Computed values

We ran r²SCAN + dilute-defect thermodynamics with r²SCAN vibrations on V vacancy in VSi2 [P6222] (remark: this method missed its lab check on diffusion in compounds) and found that its log10 of the equilibrium concentration per lattice site at 400 °C (stoichiometric crystal) is -14.6, its log10 of the equilibrium concentration per lattice site at 400 °C (0.2 at.% excess Si) is -2.5 and its log10 of the equilibrium concentration per lattice site at 400 °C (0.2 at.% excess V) is -22.7.

When interstitial Al in Al3Zr [Pm-3m] (Al-Al dumbbell on Al's site, oriented about ⟨001⟩) is calculated with r²SCAN + dilute-defect thermodynamics with r²SCAN vibrations (remark: not checked against measurements), the log10 of the equilibrium concentration per lattice site at 400 °C (stoichiometric crystal) is -23.4, the log10 of the equilibrium concentration per lattice site at 400 °C (0.2 at.% excess Al) is -22.3 and the log10 of the equilibrium concentration per lattice site at 400 °C (0.2 at.% excess Zr) is -24.5.

When Pt on Al's site in Pt2Al3 [P-3m1] (site of multiplicity 1 and symmetry -3m.) is calculated with RPBE + dilute-defect thermodynamics with r²SCAN vibrations (remark: not checked against measurements), the log10 of the equilibrium concentration per lattice site at 400 °C (stoichiometric crystal) is -18.3, the log10 of the equilibrium concentration per lattice site at 400 °C (0.2 at.% excess Al) is -27.4 and the log10 of the equilibrium concentration per lattice site at 400 °C (0.2 at.% excess Pt) is -6.1.

When Al vacancy in Al6Re [Cmcm] (site of multiplicity 8 and symmetry ..m) is calculated with RPBE + dilute-defect thermodynamics with r²SCAN vibrations (remark: the same calculation in r2SCAN missed its lab check on diffusion in compounds), the log10 of the equilibrium concentration per lattice site at 400 °C (stoichiometric crystal) is -15.8, the log10 of the equilibrium concentration per lattice site at 400 °C (0.2 at.% excess Al) is -16.8 and the log10 of the equilibrium concentration per lattice site at 400 °C (0.2 at.% excess Re) is -14.4.

We ran RPBE + dilute-defect thermodynamics with r²SCAN vibrations on Ti on Si's site in TiSi2 [Fddd] (with a the shortest axis and c the longest) (remark: not checked against measurements) and found that its log10 of the equilibrium concentration per lattice site at 400 °C (stoichiometric crystal) is -15.9, its log10 of the equilibrium concentration per lattice site at 400 °C (0.2 at.% excess Si) is -31.0 and its log10 of the equilibrium concentration per lattice site at 400 °C (0.2 at.% excess Ti) is -2.7.

We ran r²SCAN + dilute-defect thermodynamics with r²SCAN vibrations on Ca vacancy in Al4Ca [I4/mmm] (remark: this method missed its lab check on diffusion in compounds) and found that its log10 of the equilibrium concentration per lattice site at 400 °C (stoichiometric crystal) is -6.5, its log10 of the equilibrium concentration per lattice site at 400 °C (0.2 at.% excess Al) is -3.2 and its log10 of the equilibrium concentration per lattice site at 400 °C (0.2 at.% excess Ca) is -19.5.